Computed values

[DFT-r2SCAN] Tl3SnS4 (I-43m, No. 217): D_calc = 6.73 g cm⁻³, signed distance to the hull of all other phases (positive above) = 78 meV atom⁻¹, atomization energy per atom = 3.06 eV/atom, DOS(EF) = 0.51 per eV per atom